formula	symmetry	theory	result
Sr₂PtSbO₆	C2/m, no. 12	r²SCAN	elastic constant (C44) 87.9 GPa; elastic constant (C55) 30.4 GPa; elastic constant (C66) 24.9 GPa; elastic constant (C15) 2.3 GPa; elastic constant (C25) 5.3 GPa; elastic constant (C35) 36.9 GPa
PrPdGa	Pnma, no. 62	r²SCAN	elastic constant (C11) 115 GPa; elastic constant (C12) 60.2 GPa; elastic constant (C13) 71.2 GPa; elastic constant (C22) 139 GPa; elastic constant (C23) 91.6 GPa; elastic constant (C33) 117 GPa
AlTeSe₄	P2/m, no. 10	r2SCAN+rVV10	elastic constant (C46) -4.1 GPa
YbPt	Pnma, no. 62	r²SCAN	elastic constant (C44) 48.6 GPa; elastic constant (C55) 33.5 GPa; elastic constant (C66) 52.8 GPa